Q: What does GLLB-SC give for a sheet of W3S5Te (Cm, no. 8) (1-layer slab)?
A: The calculated smallest direct gap is 2.449 eV.

Task: estimate the PBE+D3(BJ) result for a V_Zn (q = 0) center (site 3 of 3) in Mg4Zn3O7 (Cm, no. 8) (28-atom supercell).
Answer: net spin moment of the cell 2 μB and largest spin moment on one atom 0.326 μB

Q: What does WC give for In2GaAl3P6 (P31m, no. 157) (remark: doubtful: it includes the strain energy of another functional's geometry)?
A: The formation energy is -0.41 eV/atom.

Task: estimate the LDA result for a V_N (q = 0) center in TiN (I4/mmm, no. 139) (biaxially strained by -4.5% in the (001) plane, supercell of 32 atoms, nitrogen-rich).
Answer: formation energy 3.04 eV

Task: estimate the HSE result for a Mn_Cu center in cuprite (Cu2O) (1 out of 32).
Answer: calculated widest gap near the Fermi level 1.264 eV, calculated gap between filled and empty levels 0.682 eV, net spin moment of the cell 4 μB and largest spin moment on one atom 4.210 μB
Experimentally, undoped Cu2O (Pn-3m) has a band gap of 2.2 eV (direct).

Q: What does GGA-PBE give for the (11-20) surface plane of BaPbSSe (R3m, no. 160) (t_film = 6.8 Å)?
A: The ionization potential is 4.05 eV.

Task: estimate the GGA-PBE result for HfZrTi2O8 (Imm2, no. 44).
Answer: calculated widest gap near the Fermi level 2.309 eV and calculated gap between filled and empty levels 2.309 eV

Q: What does r²SCAN give for Pt3Te3SeS2 (R3)?
A: The density of states within about 0.4 eV of the Fermi level is 0.244 states/eV per atom.

Q: What does PW91 give for the (100) surface plane of MnP-type NiGe (t_film = 10.6 Å)?
A: The density of states within about 0.2 eV of the Fermi level is 0.438 states/eV per atom.

Q: What does GGA-PBEsol give for CoAl (R-3m)?
A: The volume is 12.0 Å³/atom.

Q: What does HSE06@PBE give for the (11-20) surface plane of SnGe2SeTe2 (P3m1, no. 156) (t_film = 8.4 Å)?
A: The calculated smallest direct gap is 1.317 eV.

Task: estimate the r²SCAN result for the (100) surface plane of In2GaAs2Sb (Imm2, no. 44) (t_film = 6.5 Å).
Answer: electron affinity 4.47 eV

Task: estimate the RPBE result for the (110) surface plane of Si2N2O (Cmc21, no. 36) (t_film = 9.4 Å).
Answer: calculated band gap 3.61 eV

Task: estimate the r²SCAN result for the (001) surface of AuGa (Pnma) (9.4 Å film).
Answer: surface energy 0.95 J/m2

Task: estimate the LDA result for the (100) surface plane of Pd2SnGe (Pmn21, no. 31) (t_film = 3.6 Å).
Answer: surface energy 1.23 J/m2

Q: What does GGA-PBEsol give for a Sb_Ru (q = 0) center in marcasite-type RuSb2 (Pnnm, no. 58) (biaxially strained by -2.4% in the (001) plane, supercell of 24 atoms, antimony-rich) (remark: doubtful: it includes the strain energy of another functional's geometry)?
A: The formation energy is 2.07 eV.